When substitutional As on Si site 1 of plane 2, with 4 Si nearest neighbors, in wide sample 7 of an amorphous Ti0.50Si0.50 contact to Si is calculated with PET-MAD (a learned potential, unrelaxed), the segregation energy E_seg from the bulk is -0.0677 eV.
When the Sb-on-Si substitution with 2 Ti and 3 Si neighbours in the film of the a-Ti0.33Si0.67-on-Si contact (site 1, sample 2) is calculated with PET-MAD (a learned potential, unrelaxed), the segregation energy E_seg from the bulk is -0.903 eV.
We ran r²SCAN (VASP, relaxed, spin orbit: False) on Sb substituting for Ge in plane 4 (site 4, 3 Ge and 1 Si neighbors) at the a-Ti0.50(Si,Ge)0.50/Si0.5Ge0.5 interface, sample 2 and found that its segregation energy E_seg from the bulk is -0.357 eV, its ΔSBH for electrons is -0.497 eV and its extra volume due to the impurity atom is 8.66 Å³.
We ran PET-MAD (a learned potential, unrelaxed) on Se in a void on the film side of the a-Ti0.50Si0.50/Si interface (wide sample 4, site 1, coordinated by 1 Ti and 6 Si) and found that its segregation energy E_seg from the bulk is 0.191 eV.